Simulation summary

Crystal  Space group  System  Functional  Remark  Result
corundum (Al2O3)  -  defect pair of a C dopant on an O site and a Ga dopant on an Al site (C_{O}–Ga_{Al}), most favourable atomic arrangement for each defect charge  r2SCAN meta-GGA  not checked against measurements  lowest principal value of the elastic dipole (positive if it expands the crystal) (charge -2, Fermi level at the valence band top) 11.0 eV; middle principal value of the elastic dipole (positive if it expands the crystal) (charge -2, Fermi level at the valence band top) 28.5 eV; highest principal value of the elastic dipole (positive if it expands the crystal) (charge -2, Fermi level at the valence band top) 31.7 eV
monoclinic HfO2  P21/c  Ba on Hf's site next to F on O's site, in its lowest form at each charge  HSE06 hybrid DFT  not checked against measurements  lowest principal value of the elastic dipole (positive if it expands the crystal) (charge -1, Fermi level at the valence band top) 16.4 eV; middle principal value of the elastic dipole (positive if it expands the crystal) (charge -1, Fermi level at the valence band top) 24.8 eV; highest principal value of the elastic dipole (positive if it expands the crystal) (charge -1, Fermi level at the valence band top) 35.7 eV
α-quartz O2Si  -  defect pair of a missing Si atom and interstitial H (v_{Si}–H_{i}), most favourable atomic arrangement for each defect charge  HSEsol  depends on the cell's size; not checked against measurements  lowest principal value of the elastic dipole (positive if it expands the crystal) (charge -1, Fermi level at the valence band top) -24.9 eV; middle principal value of the elastic dipole (positive if it expands the crystal) (charge -1, Fermi level at the valence band top) -6.6 eV; highest principal value of the elastic dipole (positive if it expands the crystal) (charge -1, Fermi level at the valence band top) 3.8 eV